Computed values

Crystal & Space group & Functional & net spin moment [μ_B/atom] \\
\hline
hexagonal CoHfSn & #189 & DFT (r2SCAN) & 0.00 \\